Computed values

crystal & system & method & remark & combined contribution of all iron atoms to the net spin magnetisation [electrons] & combined contribution of all oxygen atoms to the net spin magnetisation [electrons] & combined contribution of all tin atoms to the net spin magnetisation [electrons] \\
\hline
cassiterite (SnO$_{2}$) & Fe at the Sn position, charge +1, spin 3/2, about D2h symmetry & PBEsol on HSE06 geometries & the ground state is unsure & 2.38 & 0.59 & 0.03 \\